Relaxed structures from a DFT study of these cases:
- an O vacancy with added F near the interface of Al2O3 on cation-terminated In0.5Ga0.5As(001)
- an O vacancy near the interface of Al2O3 on cation-terminated In0.5Ga0.5As(001)

They can include metastable forms and reference structures, such as a clean host or a free molecule. Learned potentials proposed many of the starting structures, and made any amorphous part.

A periodic cell (Al58As48FGa28H2In28O97, net moment 1 μB), relaxed in r2SCAN:
262
Lattice="11.849 0 0 0 11.7451 0 0.4268 0.5867 31.418" pbc="T T T"
In 6.543 5.654 0.018
In 0.518 0.099 0.108
Ga 9.093 3.132 0.076
O 7.9 10.589 0.144
Ga 2.689 3.33 0.253
In 11.435 6.601 0.278
In 6.147 0.055 0.46
Ga 2.947 9.153 0.877
Ga 8.995 9.271 0.872
As 4.402 4.764 1.508
As 7.659 1.817 1.644
As 10.259 4.706 1.65
As 1.711 1.69 1.84
As 1.559 7.466 1.828
As 7.543 7.477 1.758
As 10.569 10.782 1.892
As 4.442 10.636 2.017
In 0.057 3.231 3.126
In 5.938 3.28 3.069
Ga 9.036 0.379 3.221
Ga 3.114 6.09 3.195
Ga 8.898 6.078 3.245
In 6.017 8.974 3.303
In 0.103 9.116 3.325
Ga 3.027 0.359 3.407
As 1.699 4.649 4.633
As 7.653 10.56 4.624
As 4.48 1.817 4.716
As 10.317 1.853 4.711
As 7.53 4.639 4.687
As 4.34 7.604 4.732
As 10.308 7.58 4.671
As 1.698 10.561 4.793
In 6.049 0.263 6.138
In 0.106 6.142 6.122
Ga 8.973 9.091 6.13
In 11.895 0.324 6.162
Ga 3.049 3.232 6.156
Ga 8.929 3.244 6.185
In 5.984 6.146 6.168
Ga 3.036 9.097 6.234
As 1.675 1.774 7.616
As 7.596 1.751 7.643
As 4.387 4.69 7.637
As 10.328 4.705 7.611
As 1.65 7.625 7.644
As 7.588 7.648 7.599
As 4.424 10.58 7.634
As 10.31 10.567 7.609
Ga 3.03 0.302 9.083
Ga 8.959 0.28 9.099
In 5.99 3.226 9.109
In 11.911 3.224 9.096
Ga 3.027 6.159 9.086
Ga 8.969 6.189 9.061
In 5.996 9.095 9.104
In 11.89 9.107 9.103
As 1.644 4.727 10.544
As 7.605 4.732 10.529
As 4.4 7.6 10.55
As 1.642 10.594 10.545
As 10.326 1.744 10.566
As 4.38 1.765 10.563
As 10.301 7.63 10.57
As 7.592 10.561 10.562
In 6.008 0.309 12.017
Ga 3.007 3.266 11.989
Ga 8.97 3.266 11.99
Ga 2.994 9.073 11.951
Ga 8.923 9.08 12.042
In 11.903 0.286 12.084
In 6.035 6.183 12.055
In 11.913 6.176 12.053
As 7.59 1.839 13.442
As 4.37 10.519 13.37
As 1.626 1.871 13.48
As 4.402 4.699 13.464
As 10.303 4.719 13.509
As 1.649 7.674 13.503
As 10.278 10.52 13.506
As 7.596 7.634 13.581
Ga 3.003 12.016 14.733
Ga 8.929 0.35 14.875
Ga 3.077 6.207 14.905
In 5.943 3.219 14.975
In 11.778 8.968 15.037
In 5.931 9.143 14.956
In 11.863 3.299 15.053
Ga 8.991 6.147 15.08
As 1.511 10.745 16.19
As 4.472 1.472 16.276
As 7.45 10.776 16.339
As 10.319 1.69 16.42
As 1.814 4.704 16.401
As 7.607 4.537 16.491
As 4.434 7.615 16.487
As 10.409 7.42 16.691
Ga 9.214 9.453 17.333
Ga 2.83 9.178 17.425
Ga 3.004 2.841 17.575
In 6.616 6.622 17.786
Ga 8.835 2.884 17.934
In 12.002 0.42 17.976
In 6.066 0.477 18.215
O 1.425 8.199 18.26
In 1.126 6.141 18.449
O 10.063 10.691 18.366
O 1.567 2.045 18.513
F 7.84 8.832 18.768
O 7.832 1.526 18.896
O 4.225 3.392 18.903
H 9.594 3.69 19.025
O 2.838 10.152 19.133
O 3.157 6.085 19.52
O 4.396 0.78 19.605
Al 4.458 4.913 19.713
O 5.923 5.919 19.735
Al 1.364 9.217 19.689
O 0.775 4.513 19.776
O 5.757 10.321 19.858
Al 1.185 2.836 20.029
O 11.927 11.716 20.049
Al 10.33 10.711 20.093
Al 7.244 9.515 20.249
Al 4.077 10.886 20.194
O 11.502 9.318 20.251
Al 4.39 2.337 20.554
O 12.061 6.851 20.564
Al 8.057 1.532 20.687
O 6.31 2.332 20.894
O 11.518 2.485 20.866
O 9.657 0.555 21.034
O 2.294 8.441 21.005
O 8.873 9.827 20.993
O 2.589 2.853 21.106
Al 2.974 6.853 21.067
O 4.641 4.113 21.311
Al 0.503 5.33 21.288
O 7.047 8.121 21.315
Al 6.081 6.642 21.352
O 8.628 3.112 21.518
Al 11.363 8.124 21.504
Al 11.527 0.816 21.627
Al 6.874 3.703 21.937
O 3.268 10.688 21.862
O 7.378 12.009 21.867
Al 10.345 3.25 21.982
O 4.461 6.876 21.995
O 2.126 5.618 22.058
O 4.356 1.283 22.178
O 10.926 4.914 22.254
Al 3.103 4.053 22.429
O 6.911 5.443 22.364
O 9.942 7.514 22.382
Al 8.447 8.548 22.442
O 1.286 0.904 22.472
Al 6.028 1.152 22.594
Al 2.276 9.308 22.562
Al 9.008 11.479 22.684
Al 2.944 0.437 22.842
O 0.472 8.91 22.763
O 10.905 11.274 22.842
O 11.043 2.284 23.293
O 6.616 2.711 23.375
Al 10.251 6.095 23.493
O 1.61 3.737 23.611
O 8.642 9.942 23.578
O 4.194 4.702 23.729
O 3.006 8.141 23.685
Al 1.069 2.056 23.836
Al 3.843 6.532 23.828
O 7.709 7.684 23.847
O 8.916 1.08 23.928
Al 11.88 10.238 23.864
Al 7.197 6.03 24.075
O 1.867 10.372 24.134
O 8.934 5.212 24.226
O 6.216 0.454 24.349
O 2.851 1.326 24.389
O 11.764 6.377 24.408
Al 7.423 1.724 24.577
Al 1.197 5.117 24.709
O 5.384 6.842 24.651
Al 10.333 1.677 24.942
Al 2.472 8.997 25.14
Al 8.271 8.958 25.062
Al 5.081 4.519 25.243
O 2.644 5.959 25.225
O 12.113 1.39 25.251
O 6.815 4.768 25.26
O 6.426 9.557 25.348
O 11.057 9.596 25.268
O 9.561 7.574 25.523
Al 8.561 4.152 25.694
Al 11.464 7.785 25.704
O 10.284 3.375 25.782
Al 5.465 8.172 25.846
Al 6.126 11.227 25.842
Al 3.732 1.425 25.916
O 7.912 2.502 26.015
O 4.693 2.954 26.002
O 1.296 8.324 26.228
O 3.799 8.728 26.247
O 9.78 0.504 26.308
O 1.071 4.299 26.295
O 4.612 11.763 26.539
O 8.634 9.7 26.676
Al 10.323 10.516 26.729
Al 0.779 1.032 26.866
O 4.555 5.333 26.854
Al 2.652 5.093 27.005
O 11.192 6.563 27.042
Al 9.428 6.656 27.033
O 2.431 1.469 27.145
Al 11.459 3.663 27.099
O 6.597 7.468 27.052
O 12.139 11.163 27.1
O 8.74 5.061 27.235
O 6.985 12.056 27.198
Al 8.485 1.298 27.393
Al 2.653 8.072 27.62
Al 4.884 3.647 27.76
O 11.579 2.059 27.878
O 1.954 6.435 27.975
Al 7.651 8.839 28.015
Al 5.62 6.335 28.104
O 3.133 3.799 28.203
O 10.849 9.448 28.224
O 4.197 7.521 28.441
O 8.895 7.474 28.434
O 6.063 9.705 28.404
Al 5.453 12.076 28.363
O 4.946 2.072 28.49
O 8.715 2.691 28.522
O 6.267 4.632 28.476
Al 12.144 6.201 28.453
Al 0.412 10.376 28.642
Al 8.012 4.256 28.715
O 11.784 4.489 28.688
O 2.007 9.493 28.706
Al 3.116 1.937 28.782
O 9.284 12.079 28.854
O 3.743 11.881 29.151
Al 10.67 1.345 29.267
Al 5.233 8.559 29.429
Al 10.004 8.469 29.461
O 8.454 9.511 29.496
O 6.258 7.13 29.716
O 11.458 7.184 29.675
Al 3.065 10.455 29.781
Al 8.121 11.166 29.807
O 11.818 11.73 29.75
O 6.55 12 29.833
O 1.738 2.118 29.92
Al 0.663 3.53 30.032
O 8.344 4.779 30.424
O 10.913 2.664 30.558
O 4.227 9.367 30.596
H 4.133 3.248 30.687
O 1.513 4.654 31.065
O 10.456 8.801 31.181
O 2.175 10.761 31.261

A periodic cell (Al58As48FGa28H2In28O97, charge +1), relaxed in r2SCAN:
262
Lattice="11.849 0 0 0 11.7451 0 0.4268 0.5867 31.418" pbc="T T T"
In 6.541 5.68 0.014
In 0.544 0.102 0.122
Ga 9.092 3.14 0.067
O 7.893 10.582 0.159
Ga 2.703 3.341 0.261
In 11.427 6.615 0.27
In 6.147 0.064 0.463
Ga 2.964 9.155 0.879
Ga 8.998 9.277 0.888
As 4.409 4.782 1.515
As 7.665 1.825 1.644
As 10.262 4.715 1.648
As 1.561 7.473 1.826
As 7.546 7.486 1.772
As 1.725 1.702 1.853
As 10.579 10.792 1.895
As 4.448 10.645 2.025
In 0.065 3.248 3.121
In 5.949 3.294 3.067
Ga 9.046 0.393 3.222
Ga 3.118 6.104 3.197
Ga 8.907 6.086 3.246
In 6.025 8.989 3.31
In 0.116 9.127 3.324
Ga 3.038 0.369 3.415
As 1.704 4.662 4.641
As 7.664 10.575 4.633
As 4.492 1.833 4.721
As 10.327 1.871 4.715
As 7.539 4.652 4.694
As 4.346 7.62 4.74
As 10.317 7.595 4.675
As 1.707 10.573 4.8
In 6.061 0.282 6.138
In 0.115 6.161 6.123
Ga 8.987 9.106 6.131
In 11.908 0.342 6.159
Ga 3.059 3.248 6.157
Ga 8.94 3.262 6.187
In 5.996 6.166 6.167
Ga 3.047 9.114 6.239
As 1.687 1.789 7.625
As 4.398 4.71 7.64
As 10.337 4.726 7.622
As 7.602 7.665 7.61
As 4.435 10.603 7.644
As 10.325 10.586 7.615
As 7.608 1.77 7.651
As 1.659 7.644 7.654
Ga 3.044 0.323 9.09
Ga 8.978 0.304 9.093
In 6.001 3.248 9.104
In 11.924 3.244 9.093
Ga 3.039 6.178 9.082
Ga 8.979 6.208 9.07
In 6.015 9.123 9.103
In 11.906 9.131 9.104
As 1.661 4.744 10.548
As 7.613 4.746 10.547
As 4.417 7.623 10.547
As 4.394 1.795 10.576
As 10.34 1.766 10.576
As 10.316 7.657 10.584
As 1.653 10.618 10.562
As 7.609 10.597 10.567
Ga 3.018 9.094 11.942
In 6.038 0.354 12.017
Ga 3.017 3.289 11.997
Ga 8.983 3.279 11.995
In 11.927 6.19 12.045
Ga 8.943 9.124 12.037
In 11.923 0.324 12.095
In 6.033 6.2 12.051
As 4.394 10.556 13.355
As 1.64 1.909 13.508
As 7.611 1.868 13.489
As 4.408 4.723 13.489
As 10.322 4.727 13.515
As 1.683 7.678 13.496
As 10.291 10.559 13.525
As 7.601 7.67 13.568
Ga 3.05 0.312 14.722
Ga 8.952 0.379 14.919
Ga 3.046 6.186 14.923
In 5.948 9.191 14.929
In 5.964 3.266 14.998
Ga 9.028 6.211 15.014
In 11.842 9.009 14.998
In 11.886 3.342 15.09
As 1.586 10.746 16.155
As 4.491 1.516 16.291
As 7.458 10.766 16.384
As 10.346 1.716 16.473
As 7.668 4.637 16.493
As 1.757 4.799 16.493
As 4.377 7.701 16.453
As 10.469 7.415 16.646
Ga 9.324 9.461 17.156
Ga 2.973 2.881 17.558
Ga 2.783 9.213 17.561
In 6.27 6.427 17.706
In 12.089 0.383 17.949
Ga 8.862 2.911 17.979
In 6.058 0.474 18.233
O 10.132 10.648 18.283
O 1.275 8.43 18.379
O 1.563 2.04 18.49
In 0.993 6.321 18.528
F 7.29 8.248 18.568
O 7.86 1.512 18.879
O 4.164 3.434 18.89
H 9.56 3.748 19.082
O 2.896 10.233 19.143
O 3.012 6.191 19.52
O 4.49 0.819 19.672
Al 4.254 4.956 19.716
O 5.763 5.91 19.669
O 0.724 4.462 19.79
Al 1.212 9.618 19.771
O 5.717 10.263 19.77
Al 1.196 2.8 20.029
Al 7.014 9.165 20.043
Al 10.011 10.453 20.006
O 0.55 11.419 19.991
Al 4.109 10.915 20.22
O 11.296 9.303 20.354
Al 8.095 1.478 20.649
Al 4.433 2.403 20.593
O 12.057 6.839 20.579
O 8.618 9.555 20.669
O 11.551 2.239 20.833
O 6.377 2.426 20.909
O 9.746 12.023 20.906
O 2.171 8.586 21.003
O 2.571 2.799 21.129
Al 2.823 6.964 21.082
O 4.506 4.186 21.278
Al 0.489 5.304 21.286
O 6.89 7.954 21.303
Al 5.94 6.48 21.353
Al 11.69 0.528 21.475
O 8.776 2.976 21.499
Al 11.361 8.093 21.567
O 3.341 10.723 21.905
O 7.475 12.057 21.882
Al 10.477 3.131 21.983
Al 7.13 3.64 21.996
O 4.349 6.865 21.968
O 2.07 5.638 22.072
O 4.434 1.351 22.208
O 10.916 4.845 22.213
O 6.905 5.365 22.338
O 9.895 7.447 22.341
Al 8.351 8.457 22.327
Al 3.062 4.064 22.438
O 1.317 0.84 22.482
Al 6.1 1.166 22.629
Al 2.274 9.363 22.597
Al 9.082 11.5 22.738
Al 3.013 0.496 22.835
O 0.448 8.895 22.826
O 10.955 11.29 22.872
O 11.091 2.35 23.396
O 6.751 2.688 23.408
O 8.661 9.884 23.417
Al 10.228 6.033 23.461
O 1.609 3.716 23.607
O 4.181 4.695 23.725
O 2.993 8.145 23.673
Al 1.058 2.023 23.836
Al 3.805 6.522 23.816
O 7.691 7.657 23.805
Al 11.89 10.238 23.918
O 8.983 1.055 23.974
Al 7.173 6.01 24.062
O 8.905 5.162 24.193
O 1.862 10.362 24.172
O 2.871 1.334 24.39
O 11.735 6.336 24.383
O 6.269 12.174 24.352
Al 7.481 1.676 24.634
O 5.37 6.83 24.61
Al 1.182 5.093 24.705
Al 10.377 1.698 25
Al 8.294 8.939 24.991
Al 2.463 8.971 25.147
Al 5.063 4.525 25.244
O 2.62 5.959 25.209
O 12.143 1.357 25.28
O 6.799 4.768 25.265
O 6.434 9.543 25.301
O 11.022 9.591 25.284
O 9.545 7.548 25.489
Al 8.548 4.149 25.707
Al 11.448 7.763 25.683
O 10.283 3.384 25.832
Al 5.464 8.161 25.811
Al 3.74 1.426 25.925
Al 6.142 11.2 25.854
O 4.694 2.957 26.005
O 7.921 2.502 26.05
O 1.275 8.307 26.223
O 3.797 8.7 26.241
O 1.073 4.289 26.3
O 9.79 0.517 26.352
O 4.627 11.76 26.53
O 8.626 9.698 26.621
Al 10.315 10.517 26.743
O 4.537 5.341 26.848
Al 0.797 1.016 26.896
Al 2.644 5.088 27.01
O 11.175 6.557 27.032
Al 9.41 6.658 27.02
O 6.578 7.47 27.035
Al 11.473 3.66 27.126
O 12.148 11.148 27.111
O 2.446 1.462 27.158
O 8.712 5.073 27.236
O 7.002 12.049 27.201
Al 8.49 1.312 27.437
Al 2.652 8.063 27.629
Al 4.882 3.648 27.763
O 11.597 2.054 27.902
O 1.945 6.433 27.973
Al 7.639 8.854 27.979
Al 5.606 6.345 28.102
O 3.134 3.797 28.211
O 10.829 9.461 28.234
Al 12.131 6.21 28.448
O 8.882 7.492 28.41
O 6.042 9.721 28.365
Al 5.459 12.065 28.363
O 4.954 2.068 28.488
O 6.247 4.648 28.484
O 4.189 7.522 28.457
O 8.682 2.709 28.553
Al 7.992 4.276 28.725
O 11.791 4.496 28.703
O 2.007 9.483 28.714
Al 0.411 10.362 28.652
Al 3.127 1.934 28.792
O 9.293 12.102 28.894
O 3.747 11.877 29.151
Al 10.704 1.331 29.296
Al 5.237 8.574 29.417
Al 9.979 8.476 29.456
O 8.431 9.524 29.469
O 6.269 7.153 29.706
O 11.443 7.195 29.668
Al 3.067 10.453 29.784
Al 8.124 11.174 29.822
O 11.841 11.718 29.766
O 6.549 11.995 29.839
O 1.75 2.12 29.934
Al 0.676 3.536 30.045
O 8.341 4.805 30.431
O 10.925 2.668 30.569
O 4.241 9.378 30.597
H 4.148 3.255 30.7
O 1.524 4.659 31.079
O 10.434 8.805 31.177
O 2.187 10.759 31.269

A periodic cell (Al58As48FGa28H2In28O97, charge -1), relaxed in r2SCAN:
262
Lattice="11.849 0 0 0 11.7451 0 0.4268 0.5867 31.418" pbc="T T T"
In 6.538 5.636 0.023
In 0.486 0.1 0.092
Ga 9.093 3.121 0.089
O 7.877 10.592 0.132
Ga 2.684 3.306 0.24
In 11.432 6.615 0.292
In 6.137 0.072 0.449
Ga 2.932 9.172 0.874
Ga 8.981 9.28 0.86
As 4.395 4.753 1.503
As 10.262 4.706 1.649
As 7.656 1.816 1.653
As 7.543 7.474 1.747
As 1.702 1.678 1.829
As 1.562 7.474 1.833
As 10.558 10.783 1.888
As 4.441 10.642 2.009
In 0.067 3.233 3.119
In 5.94 3.288 3.075
Ga 9.038 0.38 3.227
Ga 3.125 6.092 3.19
Ga 8.902 6.082 3.239
In 6.021 8.979 3.29
In 0.102 9.127 3.324
Ga 3.028 0.362 3.4
As 1.711 4.649 4.623
As 7.658 10.558 4.617
As 4.484 1.817 4.708
As 10.329 1.857 4.704
As 7.539 4.649 4.684
As 4.354 7.607 4.724
As 10.315 7.582 4.663
As 1.704 10.567 4.788
In 6.063 0.27 6.13
In 0.123 6.147 6.11
Ga 8.985 9.093 6.125
In 11.912 0.336 6.166
Ga 3.064 3.237 6.152
Ga 8.947 3.254 6.177
In 6.004 6.162 6.173
Ga 3.05 9.104 6.223
As 1.696 1.784 7.617
As 7.617 1.759 7.623
As 4.407 4.694 7.624
As 10.353 4.711 7.598
As 1.67 7.628 7.625
As 7.613 7.659 7.606
As 4.442 10.586 7.619
As 10.325 10.569 7.594
Ga 3.062 0.309 9.081
Ga 8.982 0.292 9.083
In 6.021 3.237 9.096
In 11.937 3.242 9.101
Ga 3.051 6.167 9.073
Ga 9.007 6.194 9.063
In 6.021 9.12 9.106
In 11.912 9.109 9.085
As 10.354 1.745 10.546
As 1.675 4.747 10.54
As 7.645 4.729 10.514
As 4.432 7.602 10.524
As 1.671 10.586 10.516
As 4.423 1.776 10.55
As 10.347 7.634 10.567
As 7.611 10.601 10.552
Ga 3.019 9.063 11.933
In 6.057 0.359 12.05
Ga 3.062 3.291 11.975
Ga 9.006 3.261 11.99
In 6.084 6.2 12.029
Ga 8.952 9.106 12.009
In 11.945 0.286 12.055
In 11.967 6.196 12.084
As 4.389 10.533 13.32
As 1.684 1.866 13.429
As 4.471 4.714 13.442
As 7.637 1.876 13.494
As 10.338 4.714 13.49
As 1.719 7.686 13.533
As 7.637 7.668 13.527
As 10.314 10.538 13.464
Ga 3.042 12.015 14.715
Ga 8.976 0.319 14.892
Ga 3.217 6.24 14.933
In 5.936 9.153 14.896
In 6.023 3.32 15.041
In 11.904 3.253 14.998
Ga 9.013 6.168 15.038
In 11.773 8.985 15.018
As 4.548 1.47 16.239
As 1.513 10.765 16.16
As 1.954 4.574 16.309
As 7.477 10.725 16.291
As 10.362 1.706 16.413
As 4.587 7.617 16.528
As 7.535 4.836 16.55
As 10.492 7.366 16.598
Ga 2.885 9.161 17.316
Ga 9.007 9.165 17.394
Ga 3.096 2.766 17.617
Ga 8.935 3.192 17.746
In 12.081 0.474 18.007
In 6.249 0.557 18.132
In 6.991 7.169 18.056
O 1.639 7.954 18.138
O 9.894 10.473 18.3
In 1.371 5.936 18.365
O 7.913 1.864 18.708
O 1.656 2.045 18.651
H 9.811 3.898 18.829
O 4.366 3.302 18.894
O 2.661 10.14 19.006
O 3.355 5.912 19.55
F 7.362 10.84 19.529
O 4.497 0.627 19.554
Al 4.775 4.854 19.649
Al 1.473 8.915 19.583
O 6.08 6.078 19.74
O 0.854 4.565 19.861
Al 10.405 10.514 19.935
O 11.738 9.356 20
O 11.6 11.851 20.021
Al 1.238 2.881 20.147
Al 3.816 10.816 20.175
Al 8.231 1.744 20.446
O 5.096 9.717 20.387
Al 4.558 2.208 20.531
O 11.927 6.975 20.532
O 6.529 1.815 20.948
O 11.482 2.547 20.861
Al 6.68 9.988 20.893
Al 3.165 6.8 21.027
O 2.386 8.329 20.974
O 5.208 3.903 21.109
O 9.39 0.631 21.211
O 2.75 2.962 21.157
O 9.581 9.528 21.212
Al 0.496 5.521 21.277
Al 11.098 8.324 21.344
O 8.629 3.288 21.362
Al 6.23 6.779 21.372
O 7.186 8.308 21.353
Al 11.353 0.87 21.646
O 2.903 10.757 21.78
Al 6.839 3.685 21.882
Al 10.326 3.347 21.957
O 4.585 6.857 22.029
O 4.388 1.16 22.125
O 2.165 5.674 22.059
O 7.115 11.211 22.123
O 11.015 4.935 22.284
O 6.996 5.467 22.337
O 1.201 1.049 22.381
Al 6.085 0.917 22.544
O 9.953 7.388 22.456
Al 8.582 8.513 22.491
Al 2.134 9.273 22.491
Al 2.922 4.059 22.555
O 0.34 8.99 22.621
Al 2.852 0.507 22.749
Al 8.972 11.401 22.772
O 10.864 11.407 22.975
O 10.919 2.327 23.286
O 6.619 2.629 23.275
Al 10.312 6.053 23.52
O 4.186 4.679 23.612
O 2.916 8.115 23.646
O 1.499 3.759 23.65
O 8.761 9.853 23.689
Al 0.961 2.067 23.824
Al 3.802 6.535 23.755
O 7.658 7.648 23.872
Al 11.796 10.212 23.85
O 8.774 1.04 23.95
Al 7.329 5.951 24.021
O 1.758 10.319 24.148
O 8.996 5.146 24.243
O 2.785 1.363 24.323
O 6.124 0.466 24.389
O 11.77 6.381 24.485
Al 7.302 1.752 24.597
O 5.26 6.736 24.735
Al 1.151 5.119 24.784
Al 10.249 1.629 24.913
Al 8.231 8.894 25.105
Al 2.417 8.975 25.117
O 12.043 1.386 25.235
Al 5.04 4.683 25.214
O 6.815 4.752 25.217
O 2.664 5.868 25.23
O 11.039 9.552 25.296
O 6.378 9.519 25.36
O 9.515 7.533 25.575
Al 8.545 4.116 25.714
Al 3.707 1.461 25.849
O 10.237 3.323 25.811
Al 11.426 7.774 25.751
Al 6.07 11.196 25.84
O 4.634 3.035 25.942
Al 5.417 8.124 25.857
O 7.846 2.49 26.045
O 1.277 8.28 26.246
O 3.755 8.717 26.229
O 1.028 4.286 26.343
O 9.733 12.214 26.294
O 4.564 11.787 26.522
O 8.596 9.665 26.708
Al 10.284 10.486 26.728
Al 0.742 1.02 26.839
O 4.538 5.349 26.91
Al 2.638 5.073 27.029
O 2.398 1.48 27.092
Al 11.41 3.634 27.121
O 11.161 6.545 27.086
Al 9.399 6.622 27.076
O 6.567 7.452 27.075
O 12.098 11.157 27.103
O 6.945 12.021 27.197
O 8.719 5.023 27.256
Al 8.448 1.26 27.383
Al 2.621 8.065 27.614
Al 4.871 3.645 27.718
O 11.554 2.032 27.885
O 1.936 6.415 27.993
Al 7.624 8.809 28.038
Al 5.596 6.322 28.135
O 3.118 3.779 28.205
O 10.824 9.422 28.229
Al 5.42 12.077 28.342
O 4.925 2.067 28.441
O 4.166 7.533 28.447
O 6.05 9.694 28.432
O 8.729 2.647 28.536
O 6.258 4.606 28.484
Al 12.128 6.174 28.479
O 8.863 7.437 28.479
Al 12.223 10.372 28.643
Al 3.089 1.928 28.737
Al 7.996 4.211 28.728
O 11.743 4.466 28.712
O 1.973 9.492 28.709
O 9.247 12.033 28.834
O 3.713 11.881 29.129
Al 10.609 1.335 29.257
Al 5.202 8.554 29.441
Al 9.986 8.45 29.474
O 8.428 9.481 29.523
O 6.213 7.115 29.74
O 11.443 7.166 29.697
Al 3.035 10.457 29.772
Al 8.075 11.14 29.794
O 11.768 11.72 29.755
O 6.517 12.005 29.826
O 1.725 2.098 29.902
Al 0.645 3.503 30.033
O 8.331 4.748 30.432
O 10.896 2.637 30.57
O 4.199 9.378 30.597
H 4.14 3.235 30.682
O 1.506 4.627 31.057
O 10.457 8.809 31.185
O 2.156 10.771 31.258
